compound & space group & method & result \\
\hline
Fe$_{6}$B$_{2}$P & #71 & r2SCAN & electron occupation of the 3d subshell per iron atom 6.8; Fe 3d-band center vs. E$_{F}$ (occupied states) -2.89 eV; electron occupation of the 2p subshell per boron atom 2.8; B 2p-band center vs. E$_{F}$ (occupied states) -5.20 eV; electron occupation of the 3p subshell per phosphorus atom 3.8; P 3p-band center vs. E$_{F}$ (occupied states) -5.90 eV \\
KBi(NO$_{3}$)Cl$_{3}$ & #14 & r2SCAN & electron occupation of the 2p subshell per nitrogen atom 1.8; band center ε_2p − E$_{VBM}$ of occupied N states -7.71 eV; electron occupation of the 3p subshell per chlorine atom 5.5; band center ε_3p − E$_{VBM}$ of occupied Cl states -1.20 eV; electron occupation of the 2p subshell per oxygen atom 4.5; band center ε_2p − E$_{VBM}$ of occupied O states -3.14 eV \\
Pd5AlI2 & I4/mmm & r2SCAN+rVV10 & electron occupation of the 4d subshell per palladium atom 9.3; Pd 4d-band center vs. E$_{F}$ (occupied states) -2.80 eV; electron occupation of the 3p subshell per aluminum atom 1.9; Al 3p-band center vs. E$_{F}$ (occupied states) -4.09 eV; electron occupation of the 5p subshell per iodine atom 5.1; I 5p-band center vs. E$_{F}$ (occupied states) -3.78 eV \\
ZrPd$_{5}$Sn & #123 & r2SCAN & electron occupation of the 5p subshell per tin atom 2.7; Sn 5p-band center vs. E$_{F}$ (occupied states) -3.75 eV \\
Pr3NdZr4O14 & R-3m & r2SCAN & electron occupation of the 2p subshell per oxygen atom 4.9; band center ε_2p − E$_{VBM}$ of occupied O states -1.72 eV \\
TiNbFe$_{2}$ & #123 & r2SCAN & electron occupation of the 3d subshell per titanium atom 2.9; Ti 3d-band center vs. E$_{F}$ (occupied states) -1.98 eV; electron occupation of the 4d subshell per niobium atom 4.4; Nb 4d-band center vs. E$_{F}$ (occupied states) -2.68 eV; electron occupation of the 3d subshell per iron atom 6.8; Fe 3d-band center vs. E$_{F}$ (occupied states) -2.14 eV \\
AcPd4Cd & F-43m & r2SCAN & electron occupation of the 4d subshell per cadmium atom 9.9; Cd 4d-band center vs. E$_{F}$ (occupied states) -8.90 eV \\
calcite-type manganous carbonate & - & r2SCAN+U & electron occupation of the 3d subshell per manganese atom 5.2; band center ε_3d − E$_{VBM}$ of occupied Mn states -2.08 eV; electron occupation of the 2p subshell per carbon atom 1.4; band center ε_2p − E$_{VBM}$ of occupied C states -7.19 eV; electron occupation of the 2p subshell per oxygen atom 4.9; band center ε_2p − E$_{VBM}$ of occupied O states -4.39 eV \\